Computed values

1. Ti2MoPd (Fm-3m), neutral N interstitial, 32-atom cell, from the pure elements: r²SCAN formation enthalpy -0.49 eV
2. RuTiBa<sub>2</sub>O<sub>6</sub> (#123), neutral Ru-site vacancy, 40-atom cell, from the pure elements: PBEsol formation enthalpy 2.87 eV
3. Hg2SiTe4 (I-42m), neutral Hg-on-Si antisite, 35-atom cell, from the pure elements: PET-OMAD-S (machine-learned potential) formation enthalpy 0.67 eV
4. Al<sub>2</sub>In<sub>2</sub>AsSb<sub>3</sub> (#156), neutral Sb antisite on the In site (next to 4 Sb), 32-atom cell, from the pure elements: PBEsol formation enthalpy 1.23 eV
5. HfSb2 (P4/nmm), neutral Sb-on-Hf antisite, 24-atom cell, Sb-rich: PBEsol formation enthalpy 1.07 eV
6. Ga<sub>3</sub>PtZr<sub>2</sub> (#194), neutral B at an interstitial site, 36-atom cell, from the pure elements: r2SCAN+SOC (remark: doubtful: it includes the strain energy of another functional's geometry) formation enthalpy 1.82 eV
7. Al<sub>4</sub>Pd<sub>2</sub>RuLa (#166), neutral Al antisite on the Ru site, 32-atom cell, from the pure elements: optB88-vdW (remark: doubtful: it includes the strain energy of another functional's geometry) formation enthalpy 1.84 eV
8. Zn<sub>2</sub>Hg<sub>2</sub>Se<sub>3</sub>Te (#115), neutral F at an interstitial site, 32-atom cell, from the pure elements: r2SCAN+D3(BJ)-ATM (remark: doubtful: it includes the strain energy of another functional's geometry) formation enthalpy -1.92 eV
9. InLaF<sub>6</sub> (#225), neutral La antisite on the In site, 32-atom cell, from the pure elements: PBEsol formation enthalpy -4.93 eV
10. AlGa<sub>4</sub>InP<sub>6</sub> (#25), neutral Al antisite on the Ga site (site 4 of 4), 24-atom cell, from the pure elements: LDA (remark: doubtful: it includes the strain energy of another functional's geometry) formation enthalpy -0.43 eV
11. Zn<sub>2</sub>Pd<sub>5</sub>La<sub>5</sub> (#12), neutral La-site vacancy (10-fold site), 36-atom cell, from the pure elements: HSE06 (remark: doubtful: it includes the strain energy of another functional's geometry) formation enthalpy 2.27 eV
12. InCsBr<sub>3</sub> (#148), neutral Br-site vacancy, 30-atom cell, from the pure elements: r²SCAN formation enthalpy 2.42 eV
13. Mo<sub>2</sub>Ti<sub>2</sub>NbS<sub>10</sub> (#8), neutral S-site vacancy (site 4 of 10), 30-atom cell, from the pure elements: r2SCAN+D3(BJ) formation enthalpy 2.38 eV
14. GaPt<sub>5</sub>Mg (#123), neutral Pt-site vacancy (12-fold site), 28-atom cell, from the pure elements: r²SCAN formation enthalpy 0.90 eV
15. Co<sub>3</sub>Rh<sub>3</sub>WTi (#115), neutral W antisite on the Rh site (next to 4 Co, 4 Rh and 4 Ti), 32-atom cell, from the pure elements: SevenNet-l3i5 (machine-learned potential) formation enthalpy 0.85 eV
16. AlAuHf (#216), neutral Al antisite on the Au site, 48-atom cell, from the pure elements: r2SCAN+D3(BJ)-ATM formation enthalpy 3.04 eV
17. NiCuSrF<sub>6</sub> (#5), neutral F self-interstitial, 27-atom cell, from the pure elements: HSE06 (remark: doubtful: it includes the strain energy of another functional's geometry) formation enthalpy 0.40 eV
18. Al<sub>2</sub>In<sub>4</sub>P<sub>5</sub>Sb (#1), neutral In-site vacancy (site 3 of 4), 48-atom cell, from the pure elements: HSE06 (remark: doubtful: it includes the strain energy of another functional's geometry) formation enthalpy 5.34 eV
19. PdZrTe<sub>4</sub> (#164), neutral Pd-site vacancy, 24-atom cell, from the pure elements: OFR2 (remark: doubtful: it includes the strain energy of another functional's geometry) formation enthalpy 2.41 eV
20. Sn<sub>4</sub>CoSc (#69), neutral H at an interstitial site, 24-atom cell, from the pure elements: TPSS (remark: doubtful: it includes the strain energy of another functional's geometry) formation enthalpy 0.16 eV
21. PtZrSe<sub>2</sub>Te<sub>2</sub> (#156), neutral Zr-site vacancy (next to 3 Se and 3 Te), 36-atom cell, from the pure elements: HSE06 (remark: doubtful: it includes the strain energy of another functional's geometry) formation enthalpy 5.62 eV
22. ZnCu<sub>2</sub>GeS<sub>2</sub>Se<sub>2</sub> (#42), neutral Cu antisite on the S site, 40-atom cell, from the pure elements: HSE06 (remark: doubtful: it includes the strain energy of another functional's geometry) formation enthalpy 3.21 eV
23. Sr3Pt4Ga7 (P-1), neutral Ga vacancy (5-fold site), 28-atom cell, from the pure elements: MS1 (remark: doubtful: it includes the strain energy of another functional's geometry) formation enthalpy 1.35 eV
24. AlGa<sub>5</sub>P<sub>3</sub>As<sub>3</sub> (#156), neutral As-site vacancy (site 2 of 3), 36-atom cell, from the pure elements: r²SCAN (remark: doubtful) formation enthalpy 3.64 eV
25. Si<sub>5</sub>C<sub>3</sub> (#121), neutral C-site vacancy (site 1 of 2), 40-atom cell, C-rich: HSE06 (remark: doubtful: it includes the strain energy of another functional's geometry) formation enthalpy 3.41 eV
26. Hg<sub>4</sub>MgSeTe<sub>4</sub> (#44), neutral Te-site vacancy (site 3 of 4), 30-atom cell, from the pure elements: r2SCAN+D3(BJ)-ATM formation enthalpy 1.87 eV
27. Pb<sub>7</sub>S<sub>2</sub>Se<sub>5</sub> (#12), neutral Pb-site vacancy (site 1 of 4), 42-atom cell, from the pure elements: vdW-DF3-opt1 (remark: doubtful: it includes the strain energy of another functional's geometry) formation enthalpy 2.44 eV
28. Bi<sub>2</sub>AlGa (#160), neutral Ga-site vacancy, 28-atom cell, from the pure elements: LDA (remark: doubtful: it includes the strain energy of another functional's geometry) formation enthalpy 1.51 eV
29. CrMo<sub>2</sub>TaN<sub>2</sub> (#99), neutral Cr-site vacancy, 24-atom cell, from the pure elements: PET-OMat-S (machine-learned potential) formation enthalpy 0.56 eV
30. Ga7AlTeSe7 (P3m1), neutral Te-on-Se antisite (site 7 of 7), 48-atom cell, from the pure elements: PET-OMat-S+D3(BJ) (machine-learned potential) formation enthalpy 0.55 eV
31. Pd<sub>3</sub>YSe<sub>4</sub> (#223), neutral H at an interstitial site, 32-atom cell, from the pure elements: optB88-vdW formation enthalpy 1.60 eV
32. PdAg2F6 (P-31m), neutral Pd-on-Ag antisite, 27-atom cell, from the pure elements: PBEsol formation enthalpy 1.12 eV